{"formula": "intermetallic MgHfIrTl", "sg": "F-43m, no. 216", "xc": "PBEsol", "me* [mₑ]": 1.04}